- Ta₄Co₇Ge₆ (Im3̄m, #229): r2SCAN meta-GGA theoretical band gap 0.00 eV